Calculated properties

| compound | space group | expt. | functional | bulk modulus B [GPa] |
|---|---|---|---|---|
| intermetallic Zr6Mn7 | C2/m | - | r²SCAN | 80 |
| L12 HfPt3 | Pm-3m | - | r²SCAN | 252 |
| iron telluride (Fe3Te4) | R-3 | - | r²SCAN | 35 |
| WZ indium phosphide | - | InP (F-43m): bulk modulus 72.5 GPa | r²SCAN | 68 |
| BaMo3Te3 | P63/m | - | r²SCAN | 51 |
| sodium yttrium iridium oxide (NaYIrO4) | Amm2 | - | r²SCAN | 132 |
| intermetallic Pd13Ga5 | C2/m | - | r²SCAN | 170 |
| intermetallic TiPt2Cu | P4/mmm | - | r²SCAN | 217 |
| silver niobium selenide (Ag3NbSe4) | P-43m | - | r²SCAN | 22 |
| Co3Al2B2 | Cmmm | - | GGA-PBEsol | 205 |
| calcium niobium oxide (Ca5Nb4O15) | P-3c1 | - | r²SCAN | 151 |
| calcium gallium oxide (Ca3Ga2O6) | Pmc21 | - | r²SCAN | 131 |